With r2SCAN meta-GGA, we obtain for a neutral vacancy on the nickel sublattice (V(Ni)) in tetragonal LiNi2P2 [I4/mmm] (25-atom cell) a mean outward shift of the defect site's first shell of neighbours of -0.036 Å and a largest shift of a host atom of 0.071 Å.